Computed values

lutetium aluminum fluoride (LuAlF₆) (#225); r2SCAN0; E_form: -4.23 eV atom⁻¹
thallium yttrium iodide (TlYI₄) (#13); r²SCAN; E_form: -1.34 eV atom⁻¹
strontium iron aluminum oxide (Sr₄FeAlO₈) (#123); r²SCAN; E_form: -2.74 eV atom⁻¹
Ti₁₆Ge₇C₆ (#156); r²SCAN; E_form: -0.75 eV atom⁻¹